Simulation summary

Q: What does r²SCAN give for the (001) Na3In(PO4)2 surface in C2/m, #12 (terminated by a half-occupied layer of Na, with O beneath, from the bulk band edges)?
A: The electron affinity is 1.53 eV.

Task: estimate the r²SCAN result for the (010) Ba3CaSi2 surface in Ibam, #72 (Ba-terminated, with Si beneath).
Answer: outer atoms move out from slab middle (Ba) -0.07 Å

Q: What does r²SCAN give for the (101) ErRh3Si2 surface in Imma, #74 (terminated by a half-occupied layer of Rh, with 2 Si beneath)?
A: The tensile surface stress averaged over directions is 1.7 N/m.

Q: What does r²SCAN give for the (100) surface of L10 PdZn in P4/mmm (ending in Zn over Pd)?
A: The work function is 3.38 eV.